Simulation summary

Calculations on In3GaTeS3 in Pm with r2SCAN meta-GGA yield a mean clamped-ion dielectric constant of 9.230 and a directionally averaged long-wavelength refractive index of 3.038.
Calculations on AgAuSnO2 in C2/c with r2SCAN meta-GGA (remark: doubtful) yield a mean clamped-ion dielectric constant of 8.213 and a directionally averaged long-wavelength refractive index of 2.866.
Calculations on RbCsAg3AuSb2 in Cm with DFT (PBEsol) (remark: doubtful) yield a mean clamped-ion dielectric constant of 12.38 and a directionally averaged long-wavelength refractive index of 3.518.
Calculations on KRb3Br4F4 in Amm2 with r2SCAN+D3(BJ)-ATM yield a mean clamped-ion dielectric constant of 2.681 and a directionally averaged long-wavelength refractive index of 1.637.
Calculations on ScGaSe2O6F2 in Pm with r2SCAN+D3(BJ)-ATM yield a mean clamped-ion dielectric constant of 3.311 and a directionally averaged long-wavelength refractive index of 1.820.
Calculations on ZnIn2SnO6 in R3 (uniaxial ε_[0001] = +2.4%, ε⊥ = 0) with DFT (PBEsol) (remark: doubtful) yield a mean clamped-ion dielectric constant of 5.085 and a directionally averaged long-wavelength refractive index of 2.255.
With r2SCAN+D4, we obtain for Sr2La2O2Te3 in C2/m a mean clamped-ion dielectric constant of 5.900 and a directionally averaged long-wavelength refractive index of 2.429.
Calculations on AcInTe2 in P21/m with DFT (PBEsol) yield a mean clamped-ion dielectric constant of 14.52 and a directionally averaged long-wavelength refractive index of 3.810.
Calculations on SrAgO2 in C2/m with DFT (PBEsol) (remark: doubtful) yield a mean clamped-ion dielectric constant of 10.65 and a directionally averaged long-wavelength refractive index of 3.264.
Calculations on MgGa2HfO6 in R3 with r2SCAN meta-GGA yield a mean clamped-ion dielectric constant of 3.936, a directionally averaged long-wavelength refractive index of 1.984 and an extraordinary minus ordinary refractive index of -0.044.
With r2SCAN meta-GGA, we obtain for Zn3Al2Se6 in R3 a mean clamped-ion dielectric constant of 5.790, a directionally averaged long-wavelength refractive index of 2.406 and an extraordinary minus ordinary refractive index of 0.029.
With DFT (PBEsol), we obtain for InAl2N3 in P3m1 (remark: doubtful) a mean clamped-ion dielectric constant of 5.690 and a directionally averaged long-wavelength refractive index of 2.385.
With DFT (PBEsol), we obtain for Sr2PdPtH8 in C2/m a mean clamped-ion dielectric constant of 5.773 and a directionally averaged long-wavelength refractive index of 2.403.
Calculations on Cs2SrZn2Se2S2 in C2/m with DFT (PBEsol) yield a mean clamped-ion dielectric constant of 4.936 and a directionally averaged long-wavelength refractive index of 2.222.
Calculations on Hf3Ge3N8 in R-3m with DFT (PBEsol) yield a mean clamped-ion dielectric constant of 8.713 and a directionally averaged long-wavelength refractive index of 2.952.
Calculations on Cs3TaS2Se2 in Fmm2 with EV93 yield a mean clamped-ion dielectric constant of 3.438 and a directionally averaged long-wavelength refractive index of 1.854.
With N12, we obtain for Zn2SnS4 in I-4 (same cell size and shape as Zn2SnSe4) a mean clamped-ion dielectric constant of 5.541 and a directionally averaged long-wavelength refractive index of 2.354.
With DFT (PBEsol), we obtain for CuAlSTe in Cc a mean clamped-ion dielectric constant of 8.844 and a directionally averaged long-wavelength refractive index of 2.974.
With DFT-LDA, we obtain for RbAlO2 in I-42d a mean clamped-ion dielectric constant of 2.895, a directionally averaged long-wavelength refractive index of 1.702 and an extraordinary minus ordinary refractive index of -0.008.
With DFT (PBEsol), we obtain for Ba2NCl in R-3m (remark: doubtful) a mean clamped-ion dielectric constant of 5.269 and a directionally averaged long-wavelength refractive index of 2.296.
With r2SCAN+D3(BJ)-ATM, we obtain for Cu2CdSiS2Te2 in C2 (remark: doubtful) a mean clamped-ion dielectric constant of 8.728 and a directionally averaged long-wavelength refractive index of 2.954.
Calculations on MgIn2Se4 in I-4 with r2SCAN+D3(BJ) yield a mean clamped-ion dielectric constant of 5.849 and a directionally averaged long-wavelength refractive index of 2.418.
With DFT (PBEsol), we obtain for KTlTeSe4 in Cm (under biaxial strain of +1.6% in the (001) plane) (remark: doubtful) a mean clamped-ion dielectric constant of 14.36 and a directionally averaged long-wavelength refractive index of 3.789.
With r2SCAN+D3(BJ)-ATM, we obtain for RbCdYF6 in P312 a mean clamped-ion dielectric constant of 1.971, a directionally averaged long-wavelength refractive index of 1.404 and an extraordinary minus ordinary refractive index of -0.059.